Simulation summary

HSE06 on r2SCAN geometries gives a Ga atom (neighbours O at 1.84, 1.89, 1.91 and 1.93 Å; nearest metal Ga at 3.13 Å; 4.45 Å from the defect) at an O vacancy (charge +1; the missing O was bonded to 2 In and 2 Ga; nearest metals Ga at 2.1 Å, In at 2.2 Å, In at 2.2 Å, Ga at 2.6 Å and Ga at 3.1 Å) in a-In-Ga-O (cation ratio In:Ga = 1:5) (remark: a learned potential made the glass; this form is never the stable one in HSE06) a net s spin on the atom (in its PAW sphere) of 0.006 electrons, a net p spin on the atom (in its PAW sphere) of 0.005 electrons and a net d spin on the atom (in its PAW sphere) of 0.001 electrons.
LAK on r2SCAN geometries predicts that an O atom (neighbours Ga at 1.84 Å (which has 4 O), Ga at 1.87 Å (5 O), Ga at 1.94 Å (3 O); 2.93 Å from the defect) at an O vacancy (charge +1; the missing O was bonded to 3 Ga; nearest metals Ga at 1.6 Å, Ga at 2.0 Å, Ga at 2.1 Å, Zn at 3.1 Å and Ga at 3.1 Å) in a-Ga-Zn-O (cation ratio Ga:Zn = 5:1) (remark: a learned potential made the glass; this form is never the stable one in HSE06) has a net s spin on the atom (in its PAW sphere) of 0.009 electrons and a net p spin on the atom (in its PAW sphere) of 0.045 electrons.
HSE06 on r2SCAN geometries gives an In atom (neighbours O at 2.15, 2.17 and 2.18 Å; H at 1.96 Å; nearest metal In at 2.99 Å; 1.79 Å from the defect) with the most spin in its sphere at an O vacancy holding one H (charge 0; as H on metal; the missing O was bonded to 2 In and 1 Zn; nearest metals In at 1.8 Å, Zn at 2.0 Å, In at 2.2 Å, In at 3.5 Å and Ga at 3.5 Å) in non-crystalline In–Ga–Zn oxide with [In]:[Ga]:[Zn] = 4:2:3 (remark: a learned potential made the glass; it may ionize in a larger cell; this form is never the stable one in HSE06) a net s spin on the atom (in its PAW sphere) of 0.087 electrons, a net p spin on the atom (in its PAW sphere) of 0.053 electrons and a net d spin on the atom (in its PAW sphere) of 0.012 electrons.
r2SCAN meta-GGA predicts that a Ga atom (neighbours O at 1.82, 1.94 and 1.98 Å; nearest metal Ga at 2.89 Å; 1.78 Å from the defect) with the most spin in its sphere at an O vacancy (charge +1; the missing O was bonded to 3 Ga; nearest metals Ga at 1.8 Å, Ga at 2.3 Å, Ga at 2.7 Å, Ga at 2.9 Å and Ga at 3.0 Å) in a-In-Ga-O (cation ratio In:Ga = 1:2) (remark: a learned potential made the glass; it may ionize in a larger cell; this form is never the stable one in HSE06) has a net s spin on the atom (in its PAW sphere) of 0.161 electrons, a net p spin on the atom (in its PAW sphere) of 0.110 electrons and a net d spin on the atom (in its PAW sphere) of 0.002 electrons.
r2SCAN meta-GGA gives a Zn atom (neighbours O at 1.97, 1.99 and 1.99 Å; H at 1.86 Å; nearest metal Ga at 2.57 Å; 1.86 Å from the defect) at an O vacancy holding one H (charge 0; as H on metal; the missing O was bonded to 2 In and 2 Zn; nearest metals Zn at 1.9 Å, In at 2.1 Å, In at 2.3 Å, Zn at 2.4 Å and Ga at 2.7 Å) in amorphous In-Ga-Zn oxide (In:Ga:Zn = 2:1:2) (remark: a learned potential made the glass; it may ionize in a larger cell; this form is never the stable one in HSE06) a net s spin on the atom (in its PAW sphere) of 0.006 electrons, a net p spin on the atom (in its PAW sphere) of 0.025 electrons and a net d spin on the atom (in its PAW sphere) of 0.026 electrons.
LAK on r2SCAN geometries gives a Ga atom (neighbours O at 1.79, 1.80 and 1.84 Å; nearest metal Zn at 2.85 Å; 1.9 Å from the defect) at an O vacancy (charge +1; the missing O was bonded to 2 In and 1 Ga; nearest metals In at 1.6 Å, Ga at 1.9 Å, Zn at 2.5 Å, In at 2.8 Å and Ga at 3.0 Å) in amorphous InGaZnO4 of low density (4.75 g/cm³) (remark: a learned potential made the glass; this form is never the stable one in HSE06) a net s spin on the atom (in its PAW sphere) of 0.021 electrons, a net p spin on the atom (in its PAW sphere) of 0.052 electrons and a net d spin on the atom (in its PAW sphere) of 0.016 electrons.
r2SCAN meta-GGA predicts that a Zn atom (neighbours O at 1.93, 2.03 and 2.09 Å; nearest metal Zn at 2.76 Å; 1.88 Å from the defect) with the most spin in its sphere at an O vacancy (charge +1; the missing O was bonded to 4 Zn; nearest metals Zn at 1.9 Å, Zn at 1.9 Å, Zn at 2.1 Å, Zn at 2.8 Å and Ga at 3.3 Å) in a-Ga-Zn-O (cation ratio Ga:Zn = 1:1) (remark: a learned potential made the glass; this form is never the stable one in HSE06) has a net s spin on the atom (in its PAW sphere) of 0.070 electrons, a net p spin on the atom (in its PAW sphere) of 0.050 electrons and a net d spin on the atom (in its PAW sphere) of 0.008 electrons.
HSE06 on r2SCAN geometries gives an O atom (neighbours Zn at 1.89 Å (which has 3 O), Zn at 2.03 Å (4 O), Zn at 2.05 Å (4 O), In at 2.08 Å (5 O); 3.24 Å from the defect) at an O vacancy (charge +1; the missing O was bonded to 1 In, 1 Ga and 2 Zn; nearest metals Zn at 1.8 Å, Zn at 1.8 Å, In at 2.6 Å, Ga at 2.9 Å and Zn at 3.5 Å) in non-crystalline In–Ga–Zn oxide with [In]:[Ga]:[Zn] = 5:1:6 (remark: a learned potential made the glass; it may ionize in a larger cell; this form is never the stable one in HSE06) a net s spin on the atom (in its PAW sphere) of 0.005 electrons and a net p spin on the atom (in its PAW sphere) of 0.025 electrons.